crystal; symmetry; case; functional; computed band gap [eV]
Y5AgS4; No. 12; -; PBEsol; 0.00
SrMg2Cu2Sn2; No. 166; -; optB86b-vdW; 0.00
PtV2Te6; No. 12; 2D slab, layer count 1; rVV10; 0.00
Y2IrIn(110) surface; No. 123; d_slab = 7.3 Å; HISS; 0.00